Simulation summary

According to ωB97X-D3(BJ), gaseous PbCl⁻ (triplet, anion of: lead monochloride) has a R_Pb–Cl of 2.614 Å. At the PBE0-D3(BJ) level, gaseous PbCl (remark: spin-orbit coupling is treated only roughly) shows a d(Pb-Cl), centre to ligand of 2.460 Å, a q_IAO of the central Pb of 0.41 e and a Bader partial charge on the Pb centre of 0.60 e.